Simulation summary

monoclinic Sr2Pb3O8 (C2/m, No. 12); DFT (r2SCAN); ΔHf: -1.72 eV atom⁻¹
hexagonal RbSc2Hf5N8 (P63/mmc, No. 194); DFT (r2SCAN); ΔHf: -1.86 eV atom⁻¹
Cr3Ir2Au2 (I4/mmm); DFT-PBEsol; maximum on-site magnetic moment: 2.19 μB; spontaneous magnetization: 0.00 T; Fermi-level spin polarization magnitude: 0.00 %; ferromagnetic stabilization energy relative to the lowest competing magnetic order: -155 meV per magnetic atom
Sr2IrO4 (I41/acd), (001) surface; DFT (r2SCAN); E_surf: 0.68 J m⁻²
tetragonal Be2BPN4 (I-4, No. 82); DFT (r2SCAN); electronic part of the relative permittivity at the r²SCAN level: 4.41
Ac5Th3Ti4N14 (P4mm); DFT (r2SCAN); V/N: 15.7 Å3/atom
UO2(SO4) (P-1); r2SCAN+rVV10; E_exf per unit area: 14.0 meV/Å^2
tetragonal NbO(AsO4) (P4/n, No. 85), (001) slab; r2SCAN+rVV10; semilocal IP: 9.56 eV; E_vac − E_CBM (semilocal DFT): 5.95 eV
tetragonal WP4O12 (I-4, No. 82); DFT (r2SCAN); shear modulus μ: 30 GPa; Young's modulus (Y): 78 GPa
monoclinic Ca2Rh3Ir3B4 (P2/m, No. 10); DFT (r2SCAN); ΔHf: -0.68 eV atom⁻¹
tetragonal Pd8GeS (P-4, No. 81); r2SCAN+rVV10; net magnetization: 0.00 μB per atom
rhombohedral Al4RhF15 (R-3, No. 148), (10-14) slab; DFT (r2SCAN); E_surf: 1.19 J m⁻²